Computed values

a single Si_ad on TiN(111) + 1 ML F (adlayer at the next N lattice positions) was studied in r2SCAN+rVV10 (remark: not checked against measurements; functionals disagree on its spin; an idealized termination; one such structure, met by chance), where its adsorption energy of the atom from vacuum, after it has incorporated into or reconstructed the surface equals -2.833 eV.